Computed values

## CoNi2Si6 (space group P-3m1), (10-10) surface, 6.6 Å film
PBE results
E_surf: 1.55 J m⁻²

## zinc blende indium antimonide (space group F-43m), (110) facet, 11.5 Å thick film
r²SCAN results
E_surf: 0.45 J m⁻²

## SrCu4As2 (space group R-3m), (10-10) surface, 3.6 Å film
PBE results
E_surf: 0.91 J m⁻²

## orthorhombic ordered Ga0.5Al0.5N (space group Pmc21), (010) facet, 16.3 Å thick film
PBEsol results
E_surf: 1.83 J m⁻²